DFT results

When ordered In0.5Ga0.5Se (No. 156) (+1.5% shear, axes [11-20] and [0001]) is calculated with HSE06+D3, the theoretical band gap is 1.4 eV.

We ran HISS on ordered Hg0.4Cd0.6S0.8Se0.2 (No. 160) and found that its volume is 26 Å³ per atom.